Q: What does optB88-vdW//rev-vdW-DF2 give for the step HfF₄* + SiCl₃* → HfF₃* + SiCl₃F* on the Si-terminated (210) facet of HfSi (axes b < c < a) (remark: this method puts whole depositions too far uphill)?
A: The ΔE_rxn (species adsorbed separately) is 2.24 eV.

Task: estimate the DD-r2SCAN result for Mg on Al's site next to Ti on Al's site in wurtzite AlN (P63mc) (in its lowest form at each charge) (remark: not checked against measurements).
Answer: relaxation volume (charge state +1, electron reservoir at the VBM) 8.0 Å^3, relaxation volume for q = +1, EF at the CBM 15.1 Å^3, formation energy shift per percent of tensile biaxial (001) strain, q = +1, at EF = EV -160 meV/%, strain derivative of the defect formation energy for uniaxial stress along [100] (tensile strain positive), charge state +1, EF at the VBM, minimum over defect orientations -58 meV/% and formation energy change per unit tensile strain under [100] uniaxial stress, highest value over orientations, q = +1, EF at the valence band maximum -57 meV/%

Q: What does RPBE give for Si replacing Al at the θ-CuAl₂(001)/WC-type TaN(0001) coincidence interface (Al-terminated CuAl₂, N-terminated TaN) (one solute atom per 1.08 nm², matched at 3:15 surface cells, rotated by 15°, TaN strained by 0.1% and -3.7%) (remark: not checked against measurements; an idealized interface, with no sites tried inside the TaN)?
A: The energy of the solute at its most stable segregation site minus that on a substitutional site in bulk CuAl₂ is -0.32 eV.

Task: estimate the ωB97X-D3(BJ) result for gaseous Co(vtms)(CO)2(NO)⁻ (doublet, anion of: dicarbonyl(nitrosyl)(vinyltrimethylsilane)cobalt).
Answer: Co Hirshfeld charge -0.03 e, Hirshfeld charge on the vinyltrimethylsilane ligand -0.33 e, Hirshfeld q_min(CO ligand) -0.16 e, most positive stockholder (Hirshfeld) charge on a single carbon monoxide ligand -0.14 e, Hirshfeld charge of the NO ligand -0.35 e and Co Hirshfeld spin population -0.71

Task: estimate the RPBE result for Mn substituting for Co at the coincidence interface of Si-terminated CoSi2(111) with N-terminated wurtzite AlN(000-1) (one solute atom per 1.10 nm², matched at 9:13 surface cells, rotated by 13.9°, AlN strained by 0.7% and 0.7%) (remark: not checked against measurements; an idealized interface, with no sites tried inside the AlN).
Answer: energy of the solute at its most stable segregation site minus that on a substitutional site in bulk CoSi₂ -1.09 eV

Task: estimate the B3LYP-D4/C-PCM result for the first activated complex formed when an aqueous H₂F₃⁻ ion breaks the silicon–nitrogen bond of the SiCN model compound Si(CH₃)(OH)₂-NHSiH₃ (3 further explicit waters, etchant at 1 mol/L, associative path; at this point: Si-F forms).
Answer: r(Si–N_leaving) 1.855 Å, unsigned wavenumber of the imaginary mode 146 cm-1, forming Si–F bond distance 2.246 Å and bond angle between the attacking and departing groups 79 deg

Task: estimate the HSE06 ΔSCF on r2SCAN+rVV10 geometries result for an In atom (in C2H6In; bonded to 2 C, and to P and In of the surface) of reacted InMe3 (split into C2H6In (on In and P) and CH3 (on P)) on bare InP(110) (coverage 0.68 per nm²) (remark: its lab check passed, but had no case like this; its calibration, in a metal, may not carry over; other products may be lower).
Answer: binding energy Eb of the indium 3d5/2 level with respect to the vacuum level of the surface without adsorbates (calibrated to one measured line) 448.42 eV

Q: What does r2SCAN meta-GGA give for the 36 In atoms in amorphous In-Zn-O with In:Zn = 1:1 (defect-free, quenched sample 5) (remark: not checked against measurements; a learned potential made the glass)?
A: The atom-to-atom spread (1σ) of the initial-state In 1s shift is 0.21 eV, the lowest In 1s core-electron binding energy (CEBE) shift from the site average in the initial-state picture is -0.42 eV and the max. initial-state In 1s BE shift (vs. the mean of these In atoms) is 0.50 eV.

Q: What does harmonic transition-state theory on r2SCAN+rVV10//rev-vdW-DF2 give for the reaction (EtCp)* → cyclo[C(CHCH3)CHCHCHCH]* + H* on Co/Si-terminated CoSi2(110) (remark: the same calculation in rev-vdW-DF2 missed its lab check on barriers)?
A: The log10(kf/s⁻¹) at 200 °C is 11.6, the log10(kf/s⁻¹) at 300 °C is 11.5, the log10(kf/s⁻¹) at 400 °C is 11.5 and the log10(k_rev/s⁻¹) at 300 °C, per site at unit coverages is 9.1.

Task: estimate the LDA on r2SCAN+rVV10 geometries result for free-standing TiO₂(110) (α-PbO₂-type parent phase, Pbcn, No. 60, thickness of 4 cation layers) (indexed on a 4.5 × 5.5 × 4.9 Å cell, with 2 H2O taken up on each face per 35 Å² cell) (remark: not checked against measurements; these methods wrongly put other TiO2 phases below rutile).
Answer: energy above the bulk rutile polymorph (P42/mnm) plus free H₂O at 0 K -138.3 meV per cation and energy of the parent bulk crystal relative to bulk rutile (P42/mnm) -28.2 meV per cation

Q: What does PBE0-D3(BJ)//ωB97X-D3(BJ) give for the gas-phase ligand exchange PtH(CH₃)(cod) + SiH₄ → PtH₂(cod) + SiH₃CH₃ (cod: 1,5-cyclooctadiene) (remark: not checked against measurements)?
A: The singlet TS enthalpy at 298 K with respect to the isolated reactants (step 2 of 2) is 71.5 kJ mol⁻¹.

Q: What does HSE06 hybrid DFT give for an O vacancy near the interface between monoclinic HfO₂(001) and amorphous SiO₂, HfO₂ on top (6.0 Å into the amorphous SiO2 from interface 1, total charge 0, reaction: Si-Si + NH3 → Si-NH2 + H-Si) (remark: one path at one site in one model; not checked against measurements)?
A: The energy change from the isolated neutral site and gaseous NH₃ to the initial state is 0.26 eV, the ETS relative to neutral site + NH₃(g) is 2.23 eV and the FS energy referenced to the separated reactants, neutral site and gas-phase NH₃ is 0.05 eV.